First-principles data

| formula | symmetry | functional | result |
|---|---|---|---|
| trigonal RbTlHgCl6 | P312, trigonal | r²SCAN + spin-orbit coupling | valence spin splitting 3 meV; conduction spin splitting 0.00 meV |
| orthorhombic Sr3CdBr8 | C222, orthorhombic | r²SCAN + spin-orbit coupling | valence spin splitting 0.00 meV; valence spin splitting coefficient α 0.09 eV Å; conduction spin splitting 0.00 meV |